Computed values

formula	symmetry	system	functional	average volume per atom [Å3/atom]
BiGa2LaO6	P4/mmm	at 12 GPa	PET-OMat-S (machine-learned potential)	11.2
BrCaSb	Fmmm	-	DFT (PBE)	30.0